DFT results

r²SCAN with spin–orbit coupling gives Y2Cr2O7 (C2/m, No. 12) a magnetic anisotropy constant of 0.010 MJ/m³ and a magnetic anisotropy energy of 0.0049 meV per magnetic atom.

HSE06 with spin–orbit coupling predicts that conduction-band electrons in Yb3PbO (Pm-3m, No. 221) has a Seebeck coefficient at 300 K (doping 1e+18 per cm³) of -138 μV/K, a Seebeck coefficient at 300 K (doping 1e+19 per cm³) of -231 μV/K, a Seebeck coefficient at 300 K (doping 1e+20 per cm³) of -87 μV/K and a Seebeck coefficient at 300 K (doping 1e+21 per cm³) of -12 μV/K.